MgBe3S3Se (space group Pmm2) (keeping the CdBe3S3Se lattice) was studied in DFT (r2SCAN), where its mean distance to the nearest neighbour equals 2.211 Å and its mean distance from the Mg site to its 4 nearest neighbours equals 2.428 Å. Within DFT (r2SCAN), BaAuP (space group P-6m2) (ε = +1.5% along [0001], all other strain components zero) is found to have a mean distance to the nearest neighbour of 2.847 Å, a shortest distance from P to its first shell of neighbours of 2.549 Å and a longest distance from P to its first shell of neighbours of 2.550 Å. Al5N3PAs (space group R3m) (keeping the Ga5N3PAs lattice) was studied in DFT (r2SCAN), where its mean distance to the nearest neighbour equals 2.043 Å and its mean distance from the Al site to its first shell of neighbours equals 2.111 Å. MnAu6Ag2 (space group C2/m) (ε_biax = +2.4% in the (100) plane, all other strains zero) was studied in DFT (r2SCAN), where its mean distance to the nearest neighbour equals 2.897 Å, its shortest distance from Ag to its first shell of neighbours equals 2.903 Å and its longest distance from Ag to its first shell of neighbours equals 3.028 Å.